Computed values

transition-state theory on HSE06-D3(BJ)//r²SCAN+rVV10 run on (0001) surface of β-Si3N4 with 6.0 OH and 6.0 NH groups per square nanometre, reaction O-[C3H9Si]* + MoCl5 → O-MoCl4* + [C3H9Si]Cl at a full inhibitor layer of (dimethylamino)trimethylsilane (bound by SiMe3(NMe2) + H* → SiC3H9* + C2H7N; 2.0 per nm²), 10 Pa gas pressure, 1.50 nm² cell (remark: not checked against measurements; from a constrained structure, not a true saddle; its electronic state is in doubt; the separated products may be too high; the slab has a lower form; with estimated vibrations) finished: log10 of the net rate per site in s⁻¹ at 250 °C, for this reaction in the absence of competing ones = -20.7, log10 of the net rate per site in s⁻¹ at 400 °C, for this reaction in the absence of competing ones = -16.2, log10 of the net rate per site in s⁻¹ at 550 °C, for this reaction in the absence of competing ones = -13.3
transition-state theory on HSE06-D3(BJ)//r²SCAN+rVV10 run on methylated amorphous SiO2 (a model of SiOCH), with 2.8 Si-CH3 and 1.4 OH per nm², reaction C3H9Si* + H2O → C3H10OSi + H* at a full inhibitor layer of (dimethylamino)trimethylsilane (bound by SiMe3(NMe2) + H* → SiC3H9* + C2H7N; 0.7 per nm²), 1.45 nm² cell, gas at 10 Pa (remark: r2SCAN+rVV10 missed its lab check on layers' densities and losses; one patch of a glass that a learned potential made; the slab may have a lower form) finished: log10 of the net rate per site in s⁻¹ at 150 °C, for this reaction in the absence of competing ones = -15.2, log10 of the net rate per site in s⁻¹ at 250 °C, for this reaction in the absence of competing ones = -12.3, log10 of the net rate per site in s⁻¹ at 350 °C, for this reaction in the absence of competing ones = -10.4, log10 of the net rate per site in s⁻¹ at 450 °C, for this reaction in the absence of competing ones = -8.9
transition-state theory on ωB97M-V//r²SCAN+rVV10 run on a-Al2O3 with a surface OH coverage of 7.2 per nm², reaction WOCl4 → WOCl3* + Cl* (with one of the surface's O pulled off it and onto the W in the product's settled form), 10 Pa gas pressure, 1.11 nm² cell (remark: r2SCAN+rVV10 missed its lab check on sticking probabilities; a higher saddle may lie on the way; includes a surface proton's move; one patch of a glass that a learned potential made; other bonds change too; the product can fall back, so it assumes a further step that takes 1 s; the slab has a lower form; with estimated vibrations) finished: log10 of the net rate per site in s⁻¹ at 150 °C, for this reaction in the absence of competing ones = 4.1, log10 of the net rate per site in s⁻¹ at 250 °C, for this reaction in the absence of competing ones = 4.0, log10 of the net rate per site in s⁻¹ at 350 °C, for this reaction in the absence of competing ones = 3.4, log10 of the net rate per site in s⁻¹ at 450 °C, for this reaction in the absence of competing ones = 1.3
transition-state theory on r²SCAN+rVV10 run on clean Ru(0001) surface, reaction HfCp(NMe2)3 → C11H22HfN3* + H* (by C-H scission; HfCp(NMe2)3 = (cyclopentadienyl)tris(dimethylamido)hafnium) at a full inhibitor layer of N,N-dimethylaniline (bound by PhNMe2 → C8H10N* + ½ H2; 1.9 per nm²), less one molecule per cell,, 10 Pa gas pressure, 1.57 nm² cell (remark: not checked against measurements; assumes that the H is carried off; with estimated vibrations) finished: log10 of the net rate per site in s⁻¹ at 150 °C, for this reaction in the absence of competing ones = 4.1, log10 of the net rate per site in s⁻¹ at 250 °C, for this reaction in the absence of competing ones = 4.1, log10 of the net rate per site in s⁻¹ at 350 °C, for this reaction in the absence of competing ones = 4.0